With DD-PBE0, we obtain for interstitial O2 in amorphous Ga-Zn-O (Ga:Zn = 5:1) (cavity-adjacent position occupied in the 0 charge state by spin-triplet O2, both O atoms uncoordinated by metal, ε_F at the CBM, chemical potential taken from O2 gas) (remark: a learned potential made the glass; not checked against measurements, and a related check on crystals missed; without dispersion; one site in one model) a formation energy (charge 0) of 0.90 eV, a formation energy (charge -1) of -0.91 eV and a formation energy (charge -2) of -2.30 eV. With r2SCAN meta-GGA, we obtain for nitrogen incorporated in place of oxygen in an amorphous oxide of In, Ga and Zn in the atomic ratio 1:4:1 (O site, originally CN = 3 with r(O–Ga) = 1.81, 1.91 Å and r(O–In) = 2.12 Å, E_C − E_F = 0, w.r.t. ½N2 and ½O2) (remark: a learned potential made the glass; not checked against measurements, and a related check on crystals missed; one site in one model) a formation energy (charge +1) of 5.44 eV and a formation energy (charge -1) of 3.73 eV. Calculations on CH3NCH on the mixed cobalt/silicon-terminated CoSi (100) surface with RPBE//rev-vdW-DF2 (remark: the same calculation in rev-vdW-DF2 missed its lab check) yield a formation energy (against CH4(g), NH3(g) and H2(g)) of 2.70 eV. Calculations on the N_O defect in melt-quenched amorphous InGaZnO4 (quench rate: 270 K/ps) (O site, original bond lengths 1.93 Å (Zn), 2.06 Å (In), 2.13 Å (In), Fermi energy at the CBM, relative to ½N2 and ½O2) with HSE06 (relaxed in HSE06) (remark: a learned potential made the glass; not checked against measurements, and a related check on crystals missed; one site in one model) yield a formation energy (charge 0) of 4.64 eV and a formation energy (charge -1) of 4.69 eV. Calculations on Ta((CH3)3CN)(HN(CH3)2)(N(CH3)2)(NH2) adsorbed on N-terminated ε-TaN(10-11) with RPBE//rev-vdW-DF2 (remark: the same calculation in rev-vdW-DF2 missed its lab check) yield a formation energy (against Ta(s), CH4(g), NH3(g) and H2(g)) of 5.90 eV. With r2SCAN meta-GGA, we obtain for interstitial H atom in the vicinity of the a-HfO2/a-InGaZnO4 interface (6.8 Å into the amorphous InGaZnO4 from interface 1, bonded to 1 O at charge +1, bonded to 1 O at charge -1, Fermi level at the VBM of amorphous InGaZnO4, against H2 molecules) (remark: one site in one model; the H stays a proton, with its electrons on the stack's own atoms; not checked against measurements) a formation energy (charge -1) of 2.52 eV. Calculations on substitutional F on the O site in amorphous In-Zn-O (In:Zn = 1:2) (mean over sites, Fermi level at the conduction band minimum, against ½F2 and ½O2) with DD-PBE0 (remark: a learned potential made the glass; not checked against measurements; the sites that gave a value needn't be typical; some sites trap no further electrons; some of its traps are shallow in r2SCAN, and may ionise in a larger cell) yield a formation energy (charge -1) of 0.36 eV. Calculations on CH3NCC(CH2)O* on the Ni-terminated δ-Ni2Si(100) surface (axes b < a < c) with RPBE//rev-vdW-DF2 (remark: the same calculation in rev-vdW-DF2 missed its lab check) yield a formation energy (against CH4(g), H2O(g), NH3(g) and H2(g)) of 6.82 eV. With RPBE//rev-vdW-DF2, we obtain for Ru(CH2) on the (0001) surface of ruthenium (remark: the same calculation in rev-vdW-DF2 missed its lab check) a formation energy (against Ru(s), CH4(g) and H2(g)) of 2.24 eV. With r2SCAN+rVV10//rev-vdW-DF2, we obtain for Al(acac)I adsorbed on Al-terminated θ-CuAl2(001) (acac: acetylacetonate) (remark: the same calculation in rev-vdW-DF2 missed its lab check; the surface itself rearranges) a formation energy (against Al(s), CH4(g), H2O(g), HI(g) and H2(g)) of 1.16 eV. With r2SCAN meta-GGA, we obtain for a peroxide center from intrinsic hole trapping (q = +2) in amorphous indium-gallium-zinc oxide with a metal atom ratio of 5:1:6 (on atoms within a few Å of an O site at the top of the valence band, originally bonded to Ga at 1.88 Å, Zn at 2.00 Å, In at 2.15 Å, Zn at 2.17 Å, Fermi level at the conduction band minimum, against the perfect film) (remark: a learned potential made the glass; not checked against measurements, and a related check on crystals missed; one site in one model; includes a lasting rearrangement of the glass; the holes would rather be in the valence band) a formation energy (charge +2) of 2.25 eV. Calculations on interstitial O in amorphous In-Ga-Zn-O with an In:Ga:Zn atomic ratio of 2:3:1 (at a site where it rests at charge 0 as a peroxide ion, with O bonded to In at 2.12 Å, In at 2.19 Å, and O bonded to Ga at 2.00 Å, Ga at 2.03 Å, Fermi level at the conduction band minimum, against ½O2) with HSE06 (relaxed in HSE06) (remark: a learned potential made the glass; not checked against measurements, and a related check on crystals missed; one site in one model) yield a formation energy (charge 0) of 1.13 eV, a formation energy (charge -1) of 0.19 eV and a formation energy (charge -2) of -1.33 eV. With rev-vdW-DF2, we obtain for OH on the mixed hafnium/nitrogen-terminated HfN (100) surface (remark: this method missed its lab check; the program warned about an electronic state) a formation energy (against H2O(g) and H2(g)) of -1.73 eV. Calculations on interstitial O near the interface of amorphous HfO2 on amorphous In3GaZn2O8 (0.4 Å into the amorphous In3GaZn2O8 from interface 1, bonded to 1 Hf + 1 O + 2 Zn at charge 0, bonded to 2 In + 2 Zn at charge -2, Fermi level at the VBM of amorphous In3GaZn2O8, against O2 molecules) with HSE06 hybrid DFT (remark: one site in one model; not checked against measurements) yield a formation energy (charge 0) of 1.01 eV. With RPBE on r2SCAN geometries, we obtain for a neutral vacancy on the Co sublattice in CoSi2 in Fm-3m (remark: not checked against measurements) a formation energy (against bulk Co) of 2.05 eV. With optB88-vdW//rev-vdW-DF2, we obtain for CH3CCH3 on the mixed nitrogen/titanium-terminated TiN (100) surface (remark: the same calculation in rev-vdW-DF2 missed its lab check) a formation energy (against CH4(g) and H2(g)) of 2.94 eV. With optB88-vdW//rev-vdW-DF2, we obtain for CNH2 surface species on a Mo3Si(110) slab with silicon termination (remark: the same calculation in rev-vdW-DF2 missed its lab check) a formation energy (against CH4(g), NH3(g) and H2(g)) of 1.49 eV. Calculations on CH3C(CH)(CH3)NH2 on the (111) surface of copper with RPBE//rev-vdW-DF2 (remark: the same calculation in rev-vdW-DF2 missed its lab check) yield a formation energy (against CH4(g), NH3(g) and H2(g)) of 5.40 eV. Calculations on Ru(CH3C(CH2)C(CH2)CH2)(CO)3 adsorbed on Ru/Si-terminated CsCl-type RuSi(110) with optB88-vdW//rev-vdW-DF2 (remark: the same calculation in rev-vdW-DF2 missed its lab check) yield a formation energy (against Ru(s), CH4(g), H2O(g) and H2(g)) of 9.26 eV. With r2SCAN+rVV10//rev-vdW-DF2, we obtain for the OH–ScSi(010) adsorption system (scandium/silicon surface termination, Miller indices in the c < a < b setting) (remark: the same calculation in rev-vdW-DF2 missed its lab check) a formation energy (against H2O(g) and H2(g)) of -1.89 eV. With optB88-vdW//rev-vdW-DF2, we obtain for IrAl(110) slab, Al/Ir-terminated, with adsorbed atomic B (remark: the same calculation in rev-vdW-DF2 missed its lab check) a formation energy (against BH3(g) and H2(g)) of -0.83 eV. Calculations on SiHN(C(CH3)(NCH(CH3)2))(CH(CH3)2) adsorbed on Co(0001) with rev-vdW-DF2 (remark: this method missed its lab check) yield a formation energy (against CH4(g), NH3(g), SiH4(g) and H2(g)) of 4.48 eV. With r2SCAN+rVV10//rev-vdW-DF2, we obtain for Rh(CH2CHCHCH) on the (111) surface of rhodium (remark: the same calculation in rev-vdW-DF2 missed its lab check; the slab's lower magnetic state isn't used) a formation energy (against Rh(s), CH4(g) and H2(g)) of 4.46 eV. Calculations on CH2CHCH/IrSi(011), Si-terminated, axes b < a < c with r2SCAN+rVV10//rev-vdW-DF2 (remark: the same calculation in rev-vdW-DF2 missed its lab check) yield a formation energy (against CH4(g) and H2(g)) of 2.49 eV.